Computed values

HCO adsorbed on Rh(211) with an Cl precoverage of 5.6 nm⁻² (1.07 nm² cell) was studied in optB88-vdW//rev-vdW-DF2 (remark: the same calculation in rev-vdW-DF2 missed its lab check on clean surfaces), where its E_form (ref. CH₄(g), H₂O(g), H₂(g)) equals 1.53 eV and its E_ads − E_ads(clean surface), positive if weaker equals 0.48 eV.

Within optB88-vdW//rev-vdW-DF2, SiH3 adsorbed on Ni-terminated δ-Ni2Si(100) (axes b < a < c) precovered with 2.9 PF3 per nm² (1.05 nm² cell) (remark: the same calculation in rev-vdW-DF2 missed its lab check on clean surfaces; the layer rearranges into a higher form than its reference, and a lower one may exist) is found to have a formation energy referenced to gas-phase SiH₄ and H₂ of -1.43 eV and an E_ads − E_ads(clean surface), positive if weaker of 0.20 eV.

SiH₃SiH₂SiH₂ on the Si-terminated (110) surface of Mo₃Si precovered with 7.4 Br/nm² (1.35 nm² cell) was studied in rev-vdW-DF2 (remark: this method missed its lab check on clean surfaces), where its formation energy referenced to gas-phase SiH₄ and H₂ equals 0.14 eV.

adsorbed CH₃CH₂O on chd-precovered (1.9 nm⁻²) Ru(0001) (1.59 nm² cell, chd: 1,3-cyclohexadiene) was studied in optB88-vdW//rev-vdW-DF2 (remark: the same calculation in rev-vdW-DF2 missed its lab check on clean surfaces), where its E_form (ref. CH₄(g), H₂O(g), H₂(g)) equals 0.76 eV.